Calculated properties

interstitial oxygen near the SiO₂-on-Si₀.₅Ge₀.₅(001) interface, Si₀.₅Ge₀.₅ strained to Si, Si₀.₅Ge₀.₅ side of interface 1, 0.1 Å in, coordinated by 2 Si when charged 0 and by 2 Si when charged -2 / hybrid DFT (HSE06) (remark: one site in one model; shallow levels aren't counted) / lowest-energy charge state over the entire Si₀.₅Ge₀.₅ bandgap: 0.00 e